Computed values

Q: What does r2SCAN+rVV10 give for KGeH3 (#8)?
A: The density is 2.18 g/cm³, the energy above competing phases is 24 meV/atom and the cohesive energy is 2.57 eV/atom.

Experiment gives TiP2 (phase not stated) a density of 4.272 g/cm³ (X-ray).
Task: estimate the r2SCAN result for TiP2 (#129).
Answer: density 4.26 g/cm³, energy above competing phases 46 meV/atom, cohesive energy 4.66 eV/atom and states at Fermi level 0.40 per eV per atom